Calculations on GeH4/aminated m-HfO2(001) (3.8 μ-NH2 and 3.8 μ-OH per nm²) (intact molecule, surface coverage 0.95 nm^-2) with r2SCAN+rVV10 (remark: the surface is metastable, as it has a lower form) yield a length of the shortest adsorbate-to-surface H-Hf bond of 2.64 angstrom and a largest change in germanium-hydrogen bond length on adsorption of 0.007 angstrom.